{"formula": "TaN", "sg": "No. 189", "case": "Al diffusion via vacancies, Ta-site substitutional–vacancy pair, vacancy also on the Ta site", "xc": "RPBE on r2SCAN geometries", "remark": "not checked against measurements; activation energies built on it missed their lab check", "in-plane migration barrier, (001) plane [eV]": 3.49, "upper bound on the migration barrier for three-dimensional diffusion [eV]": 4.55, "peak energy of the highest impurity–vacancy exchange step, measured from the most strongly bound impurity–vacancy pair [eV]": 0.39}